DFT results

Calculations on Na4LiF5 in R-3m with DFT (PBE) yield a heat of formation of -2.73 eV per atom.

Calculations on CoCrO4H2 in P-3m1, No. 164 with r²SCAN+rVV10 yield a volumetric mass density of 4.64 g cm⁻³, a decomposition energy ΔEd (compound minus competing phases) of 21 meV per atom and a cohesive energy Ec of 4.71 eV per atom.

Calculations on LiCuO2 in C2/m, No. 12 with DFT (r2SCAN) yield a calculated energy band gap of 0.74 eV.

Calculations on ScMoN3 in Pnma, No. 62 with DFT (r2SCAN) yield a heat of formation of -0.92 eV per atom.

With r²SCAN+rVV10, we obtain for RbCoO2 in Cmcm, No. 63 an energy of the lowest non-ferromagnetic order relative to the ferromagnetic state of -115 meV per magnetic atom.

Calculations on Li3Ag2FeCl8 in P-3m1, No. 164 with r²SCAN+U yield a largest site-resolved magnetic moment of 4.03 Bohr magnetons, a magnetization of 0.00 T and an energy of the lowest non-ferromagnetic order relative to the ferromagnetic state of -19 meV per magnetic atom.

Calculations on Cs2NaCd3 in P63/mmc, No. 194 (nonmagnetic calculation) with DFT (r2SCAN) yield a heat of formation of -0.01 eV per atom.

Calculations on KRe4As2 in Cmmm, No. 65 with DFT (r2SCAN) yield a volumetric mass density of 10.99 g cm⁻³, a decomposition energy ΔEd (compound minus competing phases) of 82 meV per atom, a cohesive energy Ec of 5.37 eV per atom and a N(EF) of 0.62 per eV per atom.